compound; symmetry; functional; zero-frequency electronic refractive index; optical dielectric constant; refractive index n (λ = 589 nm); long-wavelength birefringence; Δn(589 nm); lowest photon energy with direct absorption coefficient α_dir ≥ 1 μm⁻¹ [eV]
RhSF; #156; r2SCAN+rVV10 shifted to the HSE06 gap; 2.82; 7.95; 3.11; 0.782; 1.020; 3.05